{"compound": "Sn-for-Al substitution at the (211) twin boundary in θ-CuAl2", "system": "solute on the Al site 1.5 Å away from the interface plane, boundary area of 0.74 nm² per solute atom", "method": "r²SCAN", "remark": "not checked against measurements", "segregation energy from a substitutional site in bulk CuAl2 (negative if bound) [eV]": 0.03}